Computed values

When P randomly substituted for Si in tungsten silicide [I4/mmm, No. 139] (5.8 per 100 lattice sites, or 9% of the Si sites, atoms at rest, averaged over directions) is calculated with r2SCAN + Kubo-Greenwood on PBEsol geometries (remark: not checked against measurements; over 15% unsure, as the sampled cells differ; the extrapolation to zero broadening is over 20% unsure; the host has few or slow carriers, so it may be off severalfold), the electrical resistivity in the T → 0 limit is 29.0 μΩ cm and the residual resistivity per unit defect concentration is 5.0 μΩ cm per % of sites.
We ran r2SCAN + Kubo-Greenwood on PBEsol geometries on randomly placed W atoms on Ta sites in TaC [Fm-3m] (12.0 per 100 lattice sites, or 24% of the Ta sites, atoms at rest, averaged over directions) (remark: not checked against measurements; over 15% unsure, as the sampled cells differ) and found that its electrical resistivity in the T → 0 limit is 39.1 μΩ cm and its residual resistivity per unit defect concentration is 3.3 μΩ cm per % of sites.